DFT results

Fr6H2Br3Cl (Cm) by DFT (r2SCAN) → volume 45.2 Å³ per atom
LiSrCuF6 (P312) by hybrid DFT (HSE06) → volume 13.3 Å³ per atom
orthorhombic ordered Ga0.375Al0.625 (Cmmm) by DFT (PBEsol) → volume 16.6 Å³ per atom
orthorhombic germanium diselenide (GeSe2) (Pbcn) by SG4 (remark: doubtful: it relaxed to a cell whose proportions differ from the given one's by over 8%) → volume 21.1 Å³ per atom
tetragonal Li4OBrI (I4mm) by hybrid DFT (HSE06) → volume 17.1 Å³ per atom
rhombohedral Ti-W-Au compound Ti3W3Au2 (R32) by DFT (r2SCAN) → volume 16.1 Å³ per atom
cubic Nb-Zn compound Nb3Zn (Pm-3n) by DFT (PBEsol) → volume 16.6 Å³ per atom
In2PbBr2I2 (C2/m) by SevenNet-l3i5 (machine-learned potential) → volume 41.5 Å³ per atom